Calculated properties

Formula; Space group; Case; Functional; Result
LiLa3Ti2O9; P21/c; -; r2SCANh; "high-frequency relative permittivity 4.79; min. optical phonon freq. (Γ point) 56 cm⁻¹; highest optical phonon frequency for q → 0 including the nonanalytic term 747 cm⁻¹"
D019 Ti3In; P63/mmc; (20-21)-oriented surface; DFT (PBEsol); surface energy 1.9 J/m²